Calculated properties

Task: estimate the r²SCAN result for Sr4PtTi3O12 (P4/m).
Answer: lattice vibrational free energy at 50 K 60 meV/atom, lattice vibrational free energy at 100 K 58 meV/atom, lattice vibrational free energy at 200 K 48 meV/atom, lattice vibrational free energy at 298 K 29 meV/atom, lattice vibrational free energy at 600 K -65 meV/atom and lattice vibrational free energy at 1000 K -246 meV/atom

Task: estimate the r²SCAN result for monoclinic Ru(TeO$_3$)$_2$ (P2$_1$/c, no. 14).
Answer: lattice vibrational free energy at 50 K 66 meV/atom, lattice vibrational free energy at 100 K 64 meV/atom, lattice vibrational free energy at 200 K 53 meV/atom, lattice vibrational free energy at 298 K 34 meV/atom, lattice vibrational free energy at 600 K -59 meV/atom and lattice vibrational free energy at 1000 K -238 meV/atom

Q: What does r²SCAN+rVV10 give for C₉H₁₄AgN₅S₃ (P6₃/m)?
A: The lattice vibrational free energy at 50 K is 208 meV/atom, the lattice vibrational free energy at 100 K is 206 meV/atom, the lattice vibrational free energy at 200 K is 198 meV/atom, the lattice vibrational free energy at 298 K is 187 meV/atom, the lattice vibrational free energy at 600 K is 132 meV/atom and the lattice vibrational free energy at 1000 K is 22 meV/atom.

Task: estimate the r²SCAN+rVV10 result for Ba3GdInS6 (R-3c).
Answer: lattice vibrational free energy at 50 K 29 meV/atom, lattice vibrational free energy at 100 K 24 meV/atom, lattice vibrational free energy at 200 K 3 meV/atom, lattice vibrational free energy at 298 K -28 meV/atom, lattice vibrational free energy at 600 K -169 meV/atom and lattice vibrational free energy at 1000 K -415 meV/atom

Task: estimate the r²SCAN result for orthorhombic K$_2$Ag$_2$GeS$_4$ (Fddd, no. 70).
Answer: lattice vibrational free energy at 50 K 29 meV/atom, lattice vibrational free energy at 100 K 23 meV/atom, lattice vibrational free energy at 200 K -1 meV/atom, lattice vibrational free energy at 298 K -36 meV/atom, lattice vibrational free energy at 600 K -186 meV/atom and lattice vibrational free energy at 1000 K -443 meV/atom

Q: What does r²SCAN+rVV10 give for fibrous red phosphorus (P)?
A: The lattice vibrational free energy at 50 K is 54 meV/atom, the lattice vibrational free energy at 100 K is 52 meV/atom, the lattice vibrational free energy at 200 K is 41 meV/atom, the lattice vibrational free energy at 298 K is 21 meV/atom, the lattice vibrational free energy at 600 K is -77 meV/atom and the lattice vibrational free energy at 1000 K is -264 meV/atom.

Q: What does r²SCAN+rVV10 give for CrGeS3 (P21/m)?
A: The lattice vibrational free energy at 50 K is 42 meV/atom, the lattice vibrational free energy at 100 K is 40 meV/atom, the lattice vibrational free energy at 200 K is 27 meV/atom, the lattice vibrational free energy at 298 K is 4 meV/atom, the lattice vibrational free energy at 600 K is -107 meV/atom and the lattice vibrational free energy at 1000 K is -314 meV/atom.

Q: What does r²SCAN+rVV10 give for Fe2TaTe3 (P21/m)?
A: The lattice vibrational free energy at 50 K is 26 meV/atom, the lattice vibrational free energy at 100 K is 21 meV/atom, the lattice vibrational free energy at 200 K is -2 meV/atom, the lattice vibrational free energy at 298 K is -37 meV/atom, the lattice vibrational free energy at 600 K is -185 meV/atom and the lattice vibrational free energy at 1000 K is -441 meV/atom.

Q: What does r²SCAN give for BiB2O4F (P32)?
A: The lattice vibrational free energy at 50 K is 101 meV/atom, the lattice vibrational free energy at 100 K is 99 meV/atom, the lattice vibrational free energy at 200 K is 91 meV/atom, the lattice vibrational free energy at 298 K is 79 meV/atom, the lattice vibrational free energy at 600 K is 10 meV/atom and the lattice vibrational free energy at 1000 K is -131 meV/atom.

Q: What does r²SCAN+rVV10 give for rhombohedral La$_2$(C$_3$H$_2$O$_6$)$_3$·6H$_2$O (R32, no. 155)?
A: The lattice vibrational free energy at 50 K is 176 meV/atom, the lattice vibrational free energy at 100 K is 175 meV/atom, the lattice vibrational free energy at 200 K is 168 meV/atom, the lattice vibrational free energy at 298 K is 157 meV/atom, the lattice vibrational free energy at 600 K is 98 meV/atom and the lattice vibrational free energy at 1000 K is -21 meV/atom.

Task: estimate the r²SCAN result for tetragonal Nb$_4$CrSi$_3$ (I4/mcm, no. 140).
Answer: lattice vibrational free energy at 50 K 46 meV/atom, lattice vibrational free energy at 100 K 44 meV/atom, lattice vibrational free energy at 200 K 33 meV/atom, lattice vibrational free energy at 298 K 12 meV/atom, lattice vibrational free energy at 600 K -91 meV/atom and lattice vibrational free energy at 1000 K -287 meV/atom

Q: What does r²SCAN give for Na2UTe2O10 (C2/m)?
A: The lattice vibrational free energy at 50 K is 66 meV/atom, the lattice vibrational free energy at 100 K is 64 meV/atom, the lattice vibrational free energy at 200 K is 53 meV/atom, the lattice vibrational free energy at 298 K is 35 meV/atom, the lattice vibrational free energy at 600 K is -58 meV/atom and the lattice vibrational free energy at 1000 K is -236 meV/atom.

Q: What does r²SCAN+rVV10 give for Na4La3CeS8 (R-3m)?
A: The lattice vibrational free energy at 50 K is 30 meV/atom, the lattice vibrational free energy at 100 K is 27 meV/atom, the lattice vibrational free energy at 200 K is 8 meV/atom, the lattice vibrational free energy at 298 K is -21 meV/atom, the lattice vibrational free energy at 600 K is -155 meV/atom and the lattice vibrational free energy at 1000 K is -392 meV/atom.

Q: What does r²SCAN give for CsO3 (P21/c)?
A: The lattice vibrational free energy at 50 K is 52 meV/atom, the lattice vibrational free energy at 100 K is 45 meV/atom, the lattice vibrational free energy at 200 K is 20 meV/atom, the lattice vibrational free energy at 298 K is -14 meV/atom, the lattice vibrational free energy at 600 K is -156 meV/atom and the lattice vibrational free energy at 1000 K is -399 meV/atom.

Q: What does r²SCAN+rVV10 give for monoclinic HgNO$_2$ (P2$_1$/c, no. 14)?
A: The lattice vibrational free energy at 50 K is 73 meV/atom, the lattice vibrational free energy at 100 K is 67 meV/atom, the lattice vibrational free energy at 200 K is 47 meV/atom, the lattice vibrational free energy at 298 K is 18 meV/atom, the lattice vibrational free energy at 600 K is -105 meV/atom and the lattice vibrational free energy at 1000 K is -321 meV/atom.

Task: estimate the r²SCAN result for tetragonal Y$_2$CoIn$_8$ (P4/mmm, no. 123).
Answer: lattice vibrational free energy at 50 K 20 meV/atom, lattice vibrational free energy at 100 K 14 meV/atom, lattice vibrational free energy at 200 K -12 meV/atom, lattice vibrational free energy at 298 K -51 meV/atom, lattice vibrational free energy at 600 K -212 meV/atom and lattice vibrational free energy at 1000 K -486 meV/atom